First-principles data

Within PBEsol + a Boltzmann size-effect model, Al8Mo3 (#12) (averaged over orientations, single crystal with fully diffuse surfaces) (remark: not checked against measurements; its bulk resistivity comes from a calculation that missed its lab check; it has a gap in HSE06, so may be no metal) is found to have a square-wire resistivity at 295 K and 5 nm linewidth of 1120 micro-ohm cm, a square-wire resistivity at 295 K and 10 nm linewidth of 703 micro-ohm cm, a square-wire resistivity at 295 K and 20 nm linewidth of 477 micro-ohm cm and a square-wire resistivity at 295 K and 50 nm linewidth of 328 micro-ohm cm.

Within RPBE + a Boltzmann size-effect model, CaCu5-type SrCu5 (P6/mmm) (averaged over orientations, single crystal with fully diffuse surfaces) (remark: not checked against measurements; its bulk resistivity comes from a calculation that missed its lab check) is found to have a square-wire resistivity at 295 K and 5 nm linewidth of 37.3 micro-ohm cm, a square-wire resistivity at 295 K and 10 nm linewidth of 24.0 micro-ohm cm, a square-wire resistivity at 295 K and 20 nm linewidth of 17.1 micro-ohm cm and a square-wire resistivity at 295 K and 50 nm linewidth of 13.0 micro-ohm cm.

CaAg2Ge2 (I4/mmm) ((110) top surface, current in that plane and perpendicular to [1-10], single crystal with fully diffuse surfaces) was studied in r2SCAN + a Boltzmann size-effect model (remark: not checked against measurements; its bulk resistivity comes from a calculation that missed its lab check), where its square-wire resistivity at 295 K and 5 nm linewidth equals 30.3 micro-ohm cm, its square-wire resistivity at 295 K and 10 nm linewidth equals 19.3 micro-ohm cm and its square-wire resistivity at 295 K and 20 nm linewidth equals 13.7 micro-ohm cm.

Within r2SCAN + a Boltzmann size-effect model, V3B2 (#127) ((100) top surface, current along [001], single crystal with fully diffuse surfaces) (remark: not checked against measurements; its bulk resistivity comes from a calculation that missed its lab check) is found to have a square-wire resistivity at 295 K and 5 nm linewidth of 27.0 micro-ohm cm, a square-wire resistivity at 295 K and 10 nm linewidth of 17.1 micro-ohm cm and a square-wire resistivity at 295 K and 20 nm linewidth of 11.9 micro-ohm cm.

Within PBEsol + a Boltzmann size-effect model, W5Si3 (I4/mcm) (averaged over orientations, single crystal with fully diffuse surfaces) (remark: not checked against measurements; its bulk resistivity comes from a calculation that missed its lab check) is found to have a square-wire resistivity at 295 K and 5 nm linewidth of 79.4 micro-ohm cm, a square-wire resistivity at 295 K and 10 nm linewidth of 63.9 micro-ohm cm, a square-wire resistivity at 295 K and 20 nm linewidth of 56.5 micro-ohm cm and a square-wire resistivity at 295 K and 50 nm linewidth of 52.3 micro-ohm cm.